DFT results

| compound | method | log10 of the telegraph noise in µV |
|---|---|---|
| F–Y pair (3-fold coordinated F) in 2-nm-thick HfO<sub>2</sub> on top of 1.4-nm-thick SiO<sub>2</sub> with a dipole potential step of +0.2 V | HSE06 trap levels in a Markov noise model with charge-sheet steps | 1.95 |